| Compound | Symmetry | Case | Functional | Remark | Result | experiment |
|---|---|---|---|---|---|---|
| ScInSiGeO7 | P1 | neutral interstitial Li (Li_i), 33-atom supercell, referenced to the pure elements | DFT (LDA) | doubtful: it includes the strain energy of another functional's geometry | E_f -0.97 eV | - |
| Ru-Rh compound RuRh | P-6m2 | (11-20) slab, 8.1 Å slab | RPBE | - | electron work function 4.36 eV | - |
| titanium monosilicide (TiSi) | Fm-3m | (110) slab, 5.4 Å slab | DFT-PBEsol | - | electron work function 4.52 eV | - |
| zirconium(IV) silicate (ZrSiO4) | P2 | - | DFT (r2SCAN) | - | average high-frequency dielectric constant 2.745; n_avg (long-wavelength limit, mean over directions) 1.657 | ZrSiO4 (phase not stated): electronic permittivity = 3.8 (refractive index squared); ZrSiO4 (zircon, I41/amd): refractive index = 1.952 (at 589 nm, mean refractive index) |
| TaWMo3P5 | P3m1 | - | DFT-PBEsol | doubtful: it includes the strain energy of another functional's geometry | E_form -0.75 eV atom⁻¹ | - |
| Ga4Al4P3As5 | Pm | Si incorporated on the Ga sublattice (Si_Ga) (site 4 of 4), on 1 of 8 sublattice sites | SevenNet-0 (machine-learned potential) | - | substitutional energy 0.71 eV | - |
| fcc palladium | - | - | DFT-PBE | doubtful | D(E) averaged from about 0.4 eV below to about 0.4 eV above EF 1.606 states/eV per atom | - |
| alpha-cristobalite SiO2 | P43212 | - | DFT-PBE | - | E_form -2.70 eV atom⁻¹ | formation enthalpy = -906.9 kJ/mol (α-cristobalite, 298 K) |
| germanium(IV) oxide (GeO2) | - | thin film exposing the (001) face, thickness of about 9 Å, with substitution of the outermost O by S | DFT-PBE | - | electron affinity 5.44 eV | - |
| fcc titanium | - | neutral monovacancy (V_Ti), 27-atom supercell, referenced to the pure elements | MEAM (force field) | - | E_f 1.74 eV | Ti (P63/mmc): vacancy formation energy = 1.27 eV |
| ordered LiCl0.6Br0.4 | R-3m | - | PET-MAD-S 1.6+D3(BJ) (machine-learned potential) | - | lowest ω_opt(Γ) (< 0 if imaginary) 50.58 cm⁻¹ | - |
| iron cobalt boride (FeCoB) | Fmmm | (110) slab, 5.4 Å slab | DFT-PBE | - | surface energy σ 2.59 J/m2 | - |
| InAlPSb | R3m | (11-20) slab, 8.4 Å slab | DFT (LDA) | - | mean NN distance 2.484 angstrom; slab thickness d between the centres of the outermost atoms 7.622 angstrom; separation of the closest pair of atoms 2.345 angstrom | - |
| In3P2As | P3m1 | Se incorporated on the P sublattice (Se_P) (site 2 of 2), on 1 of 8 sublattice sites | DFT (LDA) | - | calculated highest occupied to lowest unoccupied eigenvalue gap 0.000 eV | - |
| Mo3ReS7Te | P3m1 | - | r2SCAN+D3(BJ) | - | D(E) averaged from about 0.4 eV below to about 0.4 eV above EF 0.174 states/eV per atom | - |
| cobalt nickel silicide (Co3NiSi8) | I4/mmm | Fe incorporated on the Ni sublattice (Fe_Ni), on 1 of 4 sublattice sites | DFT (r2SCAN) | - | substitutional energy 1.16 eV | - |
| ordered ZrSi0.5Ge0.5 | Pmn21 | - | PET-MAD-S 1.6 (machine-learned potential) | - | average volume per atom 18.2 Å3/atom | - |
| Sn2SiGeO8 | Pmmm | - | DFT (r2SCAN) | - | ρ 6.181 g/cc; mean NN distance 1.901 angstrom; unit-cell parameter a 3.002 angstrom; length of lattice vector b 6.398 angstrom; c lattice constant 6.521 angstrom; mean interatomic distance between germanium and its 6 nearest neighbouring atoms 1.955 angstrom | - |
| Y2Al3SnSi | Cm | (010) surface, 8.2 Å film | PET-OMAD-S (machine-learned potential) | - | surface energy σ 1.12 J/m2 | - |
| Hf2Zr3N5 | Immm | - | PET-OMat-S (machine-learned potential) | - | bulk elastic modulus 242 GPa | - |
| MoSeTe | P-3m1 | - | GLLB-SC | - | hole effective mass (harmonic mean over directions) 1.254 m₀ | - |
| IrNiAs | P4/nmm | neutral As-on-Ir antisite, 24-atom cell | DFT (r2SCAN) | - | D(E) averaged from about 0.4 eV below to about 0.4 eV above EF 0.335 states/eV per atom | - |
| Ga5AsSb4 | Imm2 | - | MACE-MPA-0 (machine-learned potential) | - | average volume per atom 28.6 Å3/atom | - |
| Mg-La-Al compound MgLa6Al | P4/mmm | neutral La vacancy (V_La) (next to 2 Al, 8 La and 2 Mg), 32-atom supercell, referenced to the pure elements | vdW-DF-C09 | doubtful: it includes the strain energy of another functional's geometry | E_f 1.54 eV | - |